Computed values

Crystal  Symmetry  Functional  Volume per atom [A^3/atom]
Na3PdH5  P4/mbm  r2SCAN  12.1
Na2Tl7  P-31m  r2SCAN  28.7
Ti2CrPd  P4/mmm  r2SCAN  14.7
Li2BaCoO4  I-42m  r2SCAN+U  13.0
Zr2AuZn6  P-3m1  r2SCAN  16.3
Y2PtGa3  Fmmm  r2SCAN  20.2
Cs4OIBr  P21/m  r2SCAN+rVV10  42.5
Cs3Ce3ThTe8  R-3m  r2SCAN+rVV10  44.4
RbAlThS4  P21/m  r2SCAN+rVV10  26.4
Ca3Mg2Zn  P4/mmm  r2SCAN  28.9
Cu2ZnF8  P21/c  r2SCAN  12.0
K2BrCl  R-3m  r2SCAN+rVV10  32.6
Ca3Ga9Ge2  Immm  r2SCAN  20.0
DyPN2  Pmmn  r2SCAN  15.5
La3Cu2Ag2  C2/m  r2SCAN  25.4
Sc4RhZnGa2  R-3m  r2SCAN  18.1